harmonic transition-state theory on r2SCAN+rVV10//rev-vdW-DF2 run on reaction N2* → 2 N* on Si-terminated tetragonal WSi2(112) precovered with 14.5 Si per nm², slab area 1.24 × 10⁻¹⁴ cm² per cell (remark: the same calculation in rev-vdW-DF2 missed its lab check on clean surfaces' barriers; the surface itself rearranges; the layer rearranges into a lower form than its reference; an adsorbed state may be short-lived; the barrier may be far too high, as the path may not begin at the reactant's lowest pose; the search may have missed a lower arrangement of the layer) finished: log10 of the forward rate constant in s⁻¹ (200 °C) = 1.0, log10 of the forward rate constant in s⁻¹ (300 °C) = 2.3, log10 of the forward rate constant in s⁻¹ (400 °C) = 3.3
HSE06 on r2SCAN geometries run on a-In-Zn-O (cation ratio In:Zn = 1:5), Zn atom (bonded to 5 O; to 4 O without the defect; 3.94 Å from the defect) at interstitial H (charge -1; as a hydroxyl; nearest metals Zn at 2.3 Å, Zn at 2.3 Å, Zn at 2.6 Å, In at 2.6 Å and In at 2.6 Å) (remark: such values missed their lab check; a learned potential made the glass; metals trap two of the electrons, and in HSE06 such forms are almost never as stable as charge +1) finished: quadrupole coupling C_Q of ⁶⁷Zn = 24.5 MHz
LAK on r2SCAN geometries run on a-In-Zn-O (cation ratio In:Zn = 1:3), O atom (neighbours Zn at 1.95 Å (which has 4 O), Zn at 1.97 Å (4 O), Zn at 2.14 Å (4 O), In at 2.19 Å (5 O); 2.58 Å from the defect) at interstitial H (charge -1; as H on metal; nearest metals Zn at 1.7 Å, Zn at 1.8 Å, Zn at 2.4 Å, Zn at 3.0 Å and Zn at 3.3 Å) (remark: such values missed their lab check; a learned potential made the glass; it may ionize in a larger cell; usually not the lowest form at this charge) finished: quadrupole coupling C_Q of ¹⁷O = 2.43 MHz, field-gradient asymmetry η = 0.35
transition-state theory on rev-vdW-DF2//r2SCAN+rVV10 run on clean monoclinic ZrO2(-111) surface, etch step Br2(g) → Br (on 1 O) + Br (on 1 Zr) (Br2 breaking its Br-Br bond), simulation box with 1.33 nm² in-plane area (remark: not checked against measurements; a lower path may exist) finished: log10 of the rate of crossing the barrier in s⁻¹ (from the gas at 1 Torr, per free site, 600 °C) = 3.9, log10 of the rate constant of crossing the barrier in s⁻¹ (from the adsorbed state, 25 °C) = 5.5, log10 of the rate constant of crossing the barrier in s⁻¹ (from the adsorbed state, 250 °C) = 8.4, log10 of the rate constant of crossing the barrier in s⁻¹ (from the adsorbed state, 600 °C) = 9.9